First-principles data

Q: What does HSE06-D3(BJ)//r2SCAN+rVV10 give for the reaction N-H* + Hf(NMe2)4 → N-Hf(NMe2)3* + HNMe2 (Hf(NMe2)4 = tetrakis(dimethylamido)hafnium) at a full inhibitor layer of butylamine (bound by BuNH2 → C4H11N*; 1.7 per nm²), less one molecule per cell, on non-crystalline Si<sub>3</sub>N<sub>4</sub> with 4.3 surface NH<sub>2</sub> and 4.3 surface NH per square nanometer (A = 1.16 nm² per cell) (remark: not checked against measurements; its edge-sharing tetrahedra may be unusually reactive; one patch of a glass that a learned potential made; the slab has a lower form)?
A: The E<sub>TS</sub> − E(separated reactants) is -1.15 eV, the surface reaction barrier starting from the adsorbed state is 0.38 eV, the ΔE<sub>TS</sub> = E<sub>TS</sub>(with inhibitor) − E<sub>TS</sub>(without inhibitor), best site on each surface is -0.22 eV, the reaction energy before product desorption, relative to the separated reactants is -1.22 eV and the energy of the separated products relative to the separated reactants is -1.50 eV.

Q: What does PBEsol on r2SCAN+rVV10 geometries give for a TiO<sub>2</sub>/HfO<sub>2</sub> superlattice (anatase structure, (001) orientation) (2 cation planes alternating with 2, at zero stress, P21/m space group, undistorted anatase axes ordered a ≤ b) (remark: not checked against measurements)?
A: The site-averaged aa component of the Hf Born effective charge tensor is 5.17 e, the average Born effective charge of Hf along the b axis is 5.12 e, the mean hafnium Born dynamical charge along c is 5.53 e, the site-averaged aa component of the Ti Born effective charge tensor is 6.15 e, the average Born effective charge of Ti along the b axis is 5.83 e and the mean titanium Born dynamical charge along c is 4.84 e.

Q: What does r2SCAN+rVV10 give for the reaction Cl* + H* → HCl(g) (recombinative desorption) at the two atoms of one dimer (Si-Cl and Si-H) on otherwise H-covered Si(001)-2×1, with one P atom just under the site (2.36 nm² cell)?
A: The zero-point energy correction to the activation energy is -0.12 eV and the ΔZPE of reaction (to separated products) is -0.08 eV.

Q: What does RPBE//r2SCAN+rVV10 give for the reaction SiH3(NiPr2) → SiH3* + NiPr2* (SiH3(NiPr2) = (diisopropylamino)silane) on bare (0001) face of ruthenium (A = 1.01 nm² per cell) (remark: not checked against measurements)?
A: The reaction energy before product desorption, relative to the separated reactants is -1.13 eV.

Q: What does r2SCAN+rVV10//rev-vdW-DF2 give for SiCl3OCH(CH3)2 adsorbed on Si-terminated C54-TiSi2(111) (remark: the same calculation in rev-vdW-DF2 missed its lab check on binding energies)?
A: The harmonic-oscillator adsorption free energy at 10 Pa, 200 °C is 0.75 eV, the harmonic-oscillator adsorption free energy at 10 Pa, 300 °C is 1.02 eV and the harmonic-oscillator adsorption free energy at 10 Pa, 400 °C is 1.28 eV.

Task: estimate the harmonic transition-state theory on r2SCAN+rVV10//rev-vdW-DF2 result for CH<sub>2</sub>C(CH<sub>2</sub>)NH* -> CH<sub>2</sub>C(CH<sub>2</sub>)N* + H* on δ-Ni<sub>2</sub>Si(100) with Ni termination, in the b < a < c setting (remark: the same calculation in rev-vdW-DF2 missed its lab check on barriers).
Answer: log10(k<sub>1</sub>/s⁻¹), forward step, T = 200 °C 2.2, log10(k<sub>1</sub>/s⁻¹), forward step, T = 300 °C 4.1, log10(k<sub>1</sub>/s⁻¹), forward step, T = 400 °C 5.4 and log10 of the reverse reaction rate per site in s⁻¹ at unit coverages and 300 °C 4.6

Task: estimate the PBEsol on HSE06 geometries result for the vacancy–vacancy complex (v<sub>O</sub>–v<sub>O</sub>) in sinoite (disilicon dinitride oxide) (net charge +1, electron spin 1/2, roughly Cs local symmetry) (remark: this charge is never the stable one).
Answer: sum of N atomic spin populations 0.38 electrons, sum of O atomic spin populations 0.03 electrons and sum of Si atomic spin populations 0.59 electrons

Q: What does r2SCAN+rVV10 give for the etch step Cl2(g) → Cl (on 1 Pt) + Cl (on 3 Pt) (Cl2 breaking its Cl-Cl bond) on bare Pt(111) (1.07 nm² cell) (remark: not checked against measurements; no saddle was found)?
A: The E<sub>a</sub> from the initial state of the path is 0.00 eV.